First-principles data

ErPm<sub>2</sub>Li<sub>3</sub>Se<sub>6</sub> (C2/m); r²SCAN; volume 23.9 Å³ per atom
TiSiTe<sub>3</sub> (R-3); r²SCAN+rVV10; volume 28.6 Å³ per atom
Sn<sub>5</sub>SrTe<sub>6</sub> (C2/m); r²SCAN+rVV10; volume 32.8 Å³ per atom
GeVSe<sub>3</sub> (P-1); r²SCAN+rVV10; volume 22.6 Å³ per atom